DFT results

When hexagonal Y₅MgIn₃ (P6₃/mcm) is calculated with r²SCAN, the ρλ along the worst axis is 62.9 ×10⁻¹⁶ Ω m² and the spin polarisation of the current is 14 %.
We ran r2SCAN+U on triclinic SrLaFeVO₆ (P1) and found that its conduction-band effective mass is 2.90 mₑ.
When tetragonal LaCo₂GeP (I4mm) is calculated with r²SCAN, the average cobalt spin moment with its induced spin polarisation included is 0.87 Bohr magnetons.
When rhombohedral Ag₂CuMnCl₆ (R3) is calculated with r2SCAN+U+rVV10, the calculated bandgap energy is 0.0 eV.
When tetragonal Hf₂TaRu₅B₂ (P4/mbm) is calculated with r²SCAN, the Drude plasma frequency is 2.70 eV, the Fermi velocity vF (rms) is 3.57 ×10⁵ m/s, the electrical resistivity times electron MFP is 25.7 ×10⁻¹⁶ Ω m², the lowest Drude plasma frequency is 2.64 eV, the Drude plasma energy (maximum over directions) is 2.82 eV and the resistivity–mean free path product along the best axis is 21.6 ×10⁻¹⁶ Ω m².
When hexagonal PdCu₆Zn (P6̄m2) is calculated with r²SCAN, the spectral reflectance R(λ) at 450 nm is 61 %, the spectral reflectance R(λ) at 550 nm is 68 %, the spectral reflectance R(λ) at 633 nm is 71 % and the spectral reflectance R(λ) at 650 nm is 72 %.
When tetragonal SrZnGa₃ (I4mm) is calculated with r²SCAN, the imaginary part of the interband dielectric function at 3 eV is 22 and the imaginary part of the interband dielectric function at 5 eV is 5.2.
When monoclinic Lu₂Cr₂C₃ (C2/m) is calculated with r²SCAN, the Drude plasma frequency is 2.16 eV, the Fermi velocity vF (rms) is 2.59 ×10⁵ m/s, the electrical resistivity times electron MFP is 28.1 ×10⁻¹⁶ Ω m², the lowest Drude plasma frequency is 1.45 eV, the Drude plasma energy (maximum over directions) is 2.98 eV and the resistivity–mean free path product along the best axis is 15.1 ×10⁻¹⁶ Ω m².
We ran r²SCAN on monoclinic Na₃PuV₂S₆ (C2/m) and found that its principal component of the electric field gradient at the vanadium site is -0.38 ×10²¹ V/m², its η of the EFG at V is 0.34, its magnitude of the V quadrupole coupling constant is 0.474 MHz and its highest ν_NQR(V) is 0.100 MHz.
When tetragonal Nb₅AlP₂ (I4/mcm) is calculated with r²SCAN, the small-sphere absorption in water over the 400–700 nm range is 13 μm²/μm³ and the small-sphere absorption in water over the 700–1350 nm range is 4.9 μm²/μm³.
When orthorhombic TaC₂H₆SeCl₅ (Cmc2₁) is calculated with r2SCAN+rVV10, the theoretical density is 3.05 g/cm³.
When La4AuO7 (C2/m) is calculated with r²SCAN, the spectral reflectance R(λ) at 450 nm is 15 %, the spectral reflectance R(λ) at 550 nm is 13 %, the spectral reflectance R(λ) at 633 nm is 11 % and the spectral reflectance R(λ) at 650 nm is 11 %.
When orthorhombic Pd₈Sn₂B (Immm) is calculated with r²SCAN, the mean atoms-in-molecules (AIM) charge on Pd is -0.24 e, the mean atoms-in-molecules (AIM) charge on Sn is 0.81 e and the mean atoms-in-molecules (AIM) charge on B is 0.29 e.
When tetragonal Li₂BaSiSe₄ (I4̄2m) is calculated with r2SCAN+rVV10, the magnitude of the Ba quadrupole coupling constant is 12.0 MHz, the highest ν_NQR(Ba) is 6.02 MHz, the principal component of the electric field gradient at the silicon site is 0.166 ×10²¹ V/m², the η of the EFG at Si is 0.00, the principal component of the electric field gradient at the selenium site is 26.1 ×10²¹ V/m² and the η of the EFG at Se is 0.04.
We ran r2SCAN+rVV10 on triclinic TlRe₃Se₄Cl₂ (P1̄) and found that its energy separation between the two highest valence bands is 0.00 eV.
We ran r²SCAN on CaLa2Au2 (P4/mbm) and found that its ΔEf is -0.7 eV/atom.